When CoRh2Fe(1 0 0) in I-4m2 (3.6 Å thin film) is calculated with BLYP, the workfunction is 4.12 eV.
In the lab, Sb2Se3 (Pnma) shows a band gap of 1.2 eV (orthorhombic, 0 K, approximate). When orthorhombic antimony selenide is calculated with hybrid DFT (HSE06), the computed max. energy gap near EF is 1.377 eV and the computed electronic gap between occupied and empty levels is 1.377 eV.
We ran PET-MAD-S 1.6 (machine-learned potential) on Pd2AsTe in P-6m2 (remark: doubtful: it relaxed to a cell whose proportions differ from the given one's by over 8%) and found that its ΔEf is -0.31 eV atom⁻¹.
We ran r²SCAN+D3(BJ) on a sheet of SbP in P-1 (4 layers) and found that its mean nearest-neighbour (NN) spacing is 2.391 Å, its thickness d from the bottommost to the topmost atom is 18.91 Å and its mean spacing of neighbouring layers is 5.398 Å.
When ZnAuZr2(1 1 0) in P4/mmm (6.6 Å thin film) is calculated with hybrid DFT (HSE06) (remark: doubtful: it includes the strain energy of another functional's geometry), the surface formation energy is 1.58 J/m^2.
When PbZrO4(1 1 0) in I4_1/a (3.7 Å thin film) is calculated with hybrid DFT (HSE06), the surface formation energy is 0.89 J/m^2.
We ran DFT (PBEsol) on antimony at the silicon position in MgCa2BaSi2O8 in P-3 (substituted fraction x = 1/6) and found that its net magnetic moment of the simulation cell (spin only) is 1 Bohr magnetons and its maximum site-projected spin moment is 0.241 Bohr magnetons.
We ran GAM on α-copper(I) tetrabromoaluminate(1 0 1) (15.0 Å thin film) and found that its ionization potential is 5.74 eV.
When Hg2Cd2MgTe5(0 1 0) in Imm2 (9.2 Å thin film) is calculated with DFT (r2SCAN), the computed electronic band gap is 1.44 eV.
When carbon at the nitrogen position in AuPtCa2N in P4/mmm (substituted fraction x = 1/8) is calculated with DFT (PBEsol), the density of states within about 0.4 eV of the Fermi energy is 0.396 states/eV per atom.
We ran HSE06+D3 on a freestanding sheet of CdPbI4 in C2/m (2 layers thick) and found that its cleavage energy Ecl is 0.13 J/m^2.
We ran DFT (PBEsol) on Si substituting for In in Fe7InN2 in Fm-3m (1 in 4) and found that its density of states within about 0.4 eV of the Fermi energy is 1.098 states/eV per atom, its electron spin polarization in an energy window around EF is -22.97 % and its maximum site-projected spin moment is 3.027 Bohr magnetons.
We ran rev-vdW-DF2 on a freestanding sheet of PdSeS in P3m1 (3 layers thick) and found that its density of states within about 0.2 eV of the Fermi energy is 0.422 states/eV per atom.
We ran PET-OMat-S (machine-learned potential) on germanium at the aluminum position in AlCo4La in P-6m2 (substituted fraction x = 1/6) and found that its substitution energy E_sub is -0.19 eV.
We ran DFT (r2SCAN) on the (100) surface of V2MoB4 in Immm (4.5 Å film) and found that its density of states within about 0.2 eV of the Fermi energy is 0.302 states/eV per atom.
When YLu7N4Bi4 in I-42m is calculated with MACE-MPA-0 (machine-learned potential), the ω_max(Γ) of the simulation cell is 529.5 cm⁻¹ and the energy relative to the composition-weighted average of Y2NBi and Lu2NBi in their P4/nmm forms is 9.729 meV atom⁻¹.
When carbon at the nitrogen position in uranium dinitride in Fm-3m (substituted fraction x = 1/32) is calculated with hybrid DFT (HSE06), the computed max. energy gap near EF is 1.310 eV and the computed electronic gap between occupied and empty levels is 0.000 eV.
When La2Cu4As2P in C2221 is calculated with optPBE-vdW (remark: doubtful: it includes the strain energy of another functional's geometry), the energy relative to the composition-weighted average of La2Cu4P3 and La2Cu4As3 in their I-4m2 forms is 15.37 meV atom⁻¹.
We ran DD-PBE0 on phosphorus at the oxygen position (site 2 of 3) in Li2NaAsO4 in Pmn2_1 (substituted fraction x = 1/16) (remark: doubtful) and found that its computed max. energy gap near EF is 3.688 eV.
We ran DFT (PBEsol) on lutetium at the calcium position in calcium hexafluoroplatinate in R-3 (substituted fraction x = 1/4) and found that its substitution energy E_sub is -0.56 eV.
When the neutral titanium vacancy in Rh2Ti2Y in I4/mmm (25-atom supercell) is calculated with HSE12s, the density of states within about 0.4 eV of the Fermi energy is 0.766 states/eV per atom.
When As substituting for Sb in In2Al2P3Sb in R3m (1 in 4) is calculated with r²SCAN-L (remark: doubtful: it includes the strain energy of another functional's geometry), the substitution energy E_sub is -0.86 eV.
We ran HSEsol on arsenic at the oxygen position (5-fold site) in ReCs3O4 in Imm2 (6.25% As-doped) (remark: doubtful) and found that its computed max. energy gap near EF is 1.304 eV.
We ran MACE-MPA-0 (machine-learned potential) on IrFe2(1 0 0) in C2/m (4.2 Å thin film) and found that its surface formation energy is 2.54 J/m^2.
When perovskite CsCaH3 in Pm-3m is calculated with HSE06@PBE, the computed max. energy gap near EF is 4.379 eV and the computed electronic gap between occupied and empty levels is 4.379 eV.
When Y2CBr2 in R-3m is calculated with LDA (VWN), the electron effective mass is 0.47 m_e.
When Mo3TaTi2(11-20) in P3m1 (9.1 Å thin film) is calculated with r²SCAN+SOC, the workfunction is 4.63 eV.
We ran r²SCAN-L on zirconium at the hafnium position in SnCuHf in P6_3mc (substituted fraction x = 1/12) and found that its density of states within about 0.4 eV of the Fermi energy is 0.370 states/eV per atom.
We ran OFR2 on bismuth at the zirconium position in Zr3Y5N8 in R-3m (substituted fraction x = 1/6) and found that its density of states within about 0.4 eV of the Fermi energy is 0.189 states/eV per atom.
We ran hybrid DFT (HSE06) on arsenic at the nitrogen position (site 1 of 4) in ZrHf4CN4 in I4mm (substituted fraction x = 1/20) and found that its density of states within about 0.4 eV of the Fermi energy is 0.229 states/eV per atom.
When the neutral hafnium vacancy in Hf2GeAs3 in P-4m2 (24-atom cell, μi = μi(pure element)) is calculated with DFT (r2SCAN), the formation energy is 4.74 eV.
We ran hybrid DFT (HSE06) on chlorine at the bromine position in Ca4N2BrI in R-3m (substituted fraction x = 1/4) and found that its computed max. energy gap near EF is 3.406 eV and its computed electronic gap between occupied and empty levels is 3.406 eV.